Computed values

Q: What does HSE06 ΔSCF on r²SCAN+rVV10 geometries give for a C atom (bonded to H and 2 C; one of 2 alike) of intact adsorbed thiophene on surface-hydroxylated m-HfO2(-111) (2.3 OH_t and 2.3 OH_br per nm²) (adsorbate coverage of 0.76 per nm²) (remark: not checked against measurements)?
A: The core-level C 1s binding-energy shift (relative to C bonded to H and 2 C in gaseous thiophene) is -0.47 eV.

Q: What does HSE06 ΔSCF on r²SCAN+rVV10 geometries give for a C atom (in C9H16HfN2; bonded to 2 H and N) of the adsorbed product of the step O-Hf(C5H5)(NMe2)2* + H → O-Hf(C5H5)(NMe2)(NMeCH2)* + H2 (earlier: HfCp(NMe2)3 binds at O-H and loses NMe2 as HNMe2) on α-cristobalite SiO2(101) with 4.9 single silanols per nm² (coverage 0.61 per nm²) (remark: not checked against measurements; the product may have lower forms; about the mean of a spin-split line)?
A: The shift in C 1s core-electron binding energy (CEBE) from C coordinated to 3 H and one N in an isolated HfCp(NMe2)3 molecule is -0.75 eV.